DFT results

| Formula | Space group | Case | Functional | Remark | Result |
|---|---|---|---|---|---|
| N | No. 194 | under uniaxial strain of +4.5% in the [11-20] direction | PET-OMAD-S+D3(BJ) (machine-learned potential) | doubtful: it relaxed to a cell whose proportions differ from the given one's by over 8% | strain energy 0.721 meV/atom; uniaxial stress (+ tensile, − compressive) 0.214 GPa |
| RbAlGeBr6 | No. 149 | - | MS0 | - | volume per atom 35.3 Å3/atom |
| zinc-blende SiGe | - | under uniaxial strain of -0.5% in the [110] direction | HSE06 | - | calculated minimum direct band gap 2.610 eV |
| CaSnPb3S5 | No. 44 | - | PBEsol | - | me* 0.24 m_0 |
| In2Ga2S3Se | No. 8 | under biaxial strain of +2% in the (100) plane | rVV10 | without LO-TO splitting | highest-frequency Γ mode without LO–TO splitting 300 cm-1 |
| NbSnS2Se2 | No. 187 | P = 2 GPa | r2SCAN+D3(BJ) | - | unit-cell parameter a 3.499 angstrom; unit-cell edge length c 11.96 angstrom; crystallographic density Dx 5.677 g cm⁻³; nearest-neighbor distance averaged over all atoms 2.594 angstrom; smallest first-neighbour distance of selenium 2.678 angstrom; longest Se–X distance (X = first-shell neighbor) 2.678 angstrom |
| BaSr3S4 | No. 123 | - | PET-OMAD-S (machine-learned potential) | - | elastic stiffness c44 21.24 GPa; ν_VRH 0.248; longitudinal acoustic velocity (polycrystalline average) 4.740 km s⁻¹; aggregate shear-wave velocity VS 2.743 km s⁻¹; Debye temperature from elastic constants 298.3 K |
| InAlN2 | No. 156 | - | PBEsol | without LO-TO splitting | highest-frequency Γ mode without LO–TO splitting 707 cm-1 |
| GeSb2SeTe3 | No. 160 | - | vdW-DF2 | without LO-TO splitting | highest-frequency Γ mode without LO–TO splitting 167 cm-1 |
| Al2TeSe | No. 5 | - | AM05 | doubtful: it includes the strain energy of another functional's geometry | formation enthalpy -0.26 eV per atom |
| LiZrPdIn | F-43m | - | PBEsol+SOC | - | calculated minimum direct band gap 0.982 eV |
| CaAuLi | Imm2 | at 1.5 GPa | PET-OMat-S (machine-learned potential) | - | lowest optical-branch frequency at the BZ center (negative for an imaginary mode) 54.96 cm-1 |
| InGa3S4Te2 | No. 1 | - | PET-OMat-S (machine-learned potential) | - | volume per atom 28.2 Å3/atom |
| BaAu3Si | I4mm | - | AM05 | - | electronic DOS in a window of about ±0.2 eV centered on the Fermi energy 0.398 states/eV per atom |
| PtZn3 | No. 25 | - | PET-OMAD-S (machine-learned potential) | - | bulk modulus B 144 GPa |
| FeRh2In | P4/mmm | -4.5% uniaxial strain along [100], other dimensions held | r2SCAN | without LO-TO splitting | highest-frequency Γ mode without LO–TO splitting 261 cm-1 |
| PtGe2 | No. 58 | under biaxial strain of +1% in the (001) plane | HSE06 | - | electronic DOS in a window of about ±0.2 eV centered on the Fermi energy 0.279 states/eV per atom; strain energy 3.234 meV/atom; average in-plane normal stress (+ tensile, − compressive) 3.050 GPa |
| GaAl3PAs3 | No. 8 | under biaxial strain of -1% in the (010) plane | r2SCAN | - | lowest optical-branch frequency at the BZ center (negative for an imaginary mode) 73.69 cm-1; average electronic part of the relative permittivity 8.580; static refractive index n(0) averaged over directions 2.929 |
| Cu2ZnGeSe2S2 | No. 5 | - | r2SCAN+rVV10 | - | mixing energy relative to Cu2ZnGeSe4 and Cu2ZnGeS4 in the I-42m structure 3.555 meV/atom |
| CO2 | C2 | - | r2SCAN | - | calculated band-gap energy 8.48 eV |
| YBi2O4Br | P4/mmm | - | r2SCAN | - | lowest optical-branch frequency at the BZ center (negative for an imaginary mode) 58.02 cm-1; average κL at 300 K 7.574 W/(m K); κph(300 K) perpendicular to the c axis 10.51 W/(m K); mean phonon thermal conductivity κph at 300 K, excluding phonon-isotope scattering 7.614 W/(m K) |
| KSeAsS | No. 9 | - | HSE06 | - | calculated band-gap energy 2.38 eV |
| PbZnSn2Sb4 | No. 82 | P = 4.5 GPa | HSE06 | - | electronic DOS in a window of about ±0.2 eV centered on the Fermi energy 0.342 states/eV per atom |
| ZrFe2Ga | No. 225 | - | PBEsol | without LO-TO splitting | highest-frequency Γ mode without LO–TO splitting 254 cm-1 |